We ran PBEsol on B2 CoFe (space group Pm-3m) (-3.6% biaxial strain in the (001) plane, other dimensions held) and found that its mean distance to the nearest neighbour is 2.366 Å, its shortest distance from Fe to its first shell of neighbours is 2.366 Å and its longest distance from Fe to its first shell of neighbours is 2.366 Å.
When Pd<sub>3</sub>Zn (space group R-3m) (same cell size and shape as Cu<sub>3</sub>Zn) is calculated with LDA, the mean distance to the nearest neighbour is 2.459 Å and the mean distance from the Pd site to its 12 nearest neighbours is 2.545 Å.
When Hf<sub>4</sub>Ti<sub>2</sub>C<sub>3</sub>N<sub>3</sub> (space group Pm) (under +4.5% shear between [001] and [010]) is calculated with PBE, the mean distance to the nearest neighbour is 2.189 Å, the shortest distance from C to its first shell of neighbours is 2.123 Å and the longest distance from C to its first shell of neighbours is 2.328 Å.
When PbSe (lead(II) selenide) (space group Fm-3m) (same cell size and shape as CaSe) is calculated with PBE, the mean distance to the nearest neighbour is 2.979 Å and the mean distance from the Pb site to its 6 nearest neighbours is 2.979 Å.
We ran PBE+D3(BJ) on AlOCl (space group Pmmn) (+2% uniaxial strain along [100], other dimensions held) and found that its mean distance to the nearest neighbour is 2.018 Å, its shortest distance from O to its first shell of neighbours is 1.870 Å and its longest distance from O to its first shell of neighbours is 2.015 Å.
When Zr4N4SO (space group Cm) (on the lattice of Ti4N4SO) is calculated with PBE, the mean distance to the nearest neighbour is 2.043 Å and the mean distance from the Zr site to its first shell of neighbours is 2.024 Å.
When VNbMo<sub>2</sub>O<sub>10</sub> (space group P4mm) (under +3.6% shear between [001] and [100]) is calculated with PBE, the mean distance to the nearest neighbour is 1.762 Å, the shortest distance from Mo to its first shell of neighbours is 1.782 Å and the longest distance from Mo to its first shell of neighbours is 1.801 Å.
We ran r2SCAN on InGa4AlP6 (space group P3m1) (on the lattice of InGa4AlAs6) and found that its mean distance to the nearest neighbour is 2.471 Å and its mean distance from the P site to its 4 nearest neighbours is 2.488 Å.
When VReIrPt (space group Pmm2) ((001)-plane biaxial strain: -4.5%, cell clamped out of plane) is calculated with PBE, the mean distance to the nearest neighbour is 2.596 Å, the shortest distance from Pt to its first shell of neighbours is 2.597 Å and the longest distance from Pt to its first shell of neighbours is 2.777 Å.
We ran PBEsol on a 2D sheet of SnPtSe<sub>4</sub> and found that its mean distance to the nearest neighbour is 2.539 Å, its height between the outermost atoms is 3.001 Å, its lattice constant a is 3.757 Å, its lattice constant b is 6.492 Å and its mean distance from the Se site to its 3 nearest neighbours is 2.604 Å.
When BaSrZr<sub>2</sub>O<sub>6</sub> (space group Fm-3m) ((111)-plane biaxial strain: +1.6%, cell clamped out of plane) is calculated with PBEsol, the mean distance to the nearest neighbour is 2.275 Å, the shortest distance from Ba to its first shell of neighbours is 2.959 Å and the longest distance from Ba to its first shell of neighbours is 2.991 Å.
When CsRbSnI<sub>6</sub> (space group F-43m) (uniaxial strain ∥ [111]: +2.25%, transverse dimensions constant) is calculated with PBEsol, the mean distance to the nearest neighbour is 3.139 Å, the shortest distance from I to its first shell of neighbours is 2.873 Å and the longest distance from I to its first shell of neighbours is 2.873 Å.
We ran PBEsol on a 2D sheet of Hf<sub>2</sub>TaS<sub>2</sub>Se<sub>4</sub> (isotropic in-plane strain of -0.75%) and found that its mean distance to the nearest neighbour is 2.553 Å, its height between the outermost atoms is 3.287 Å, its shortest distance from Ta to its first shell of neighbours is 2.458 Å and its longest distance from Ta to its first shell of neighbours is 2.599 Å.
When pyrochlore yttrium hafnate (space group Fd-3m) ((001)-plane biaxial strain: -3%, cell clamped out of plane) is calculated with PBEsol, the mean distance to the nearest neighbour is 2.074 Å, the shortest distance from Y to its first shell of neighbours is 2.204 Å and the longest distance from Y to its first shell of neighbours is 2.417 Å.
We ran PBE on a 2D sheet of PdTa<sub>2</sub>S<sub>4</sub>Se<sub>2</sub> (isotropic in-plane strain of +1%) and found that its mean distance to the nearest neighbour is 2.460 Å, its height between the outermost atoms is 3.613 Å, its shortest distance from Ta to its first shell of neighbours is 2.494 Å and its longest distance from Ta to its first shell of neighbours is 2.770 Å.
When a 2D sheet of MnPO<sub>3</sub> is calculated with PBEsol (remark: not the ground state), the mean distance to the nearest neighbour is 1.693 Å, the height between the outermost atoms is 2.676 Å, the lattice constant a is 5.101 Å and the mean distance from the Mn site to its 6 nearest neighbours is 2.238 Å.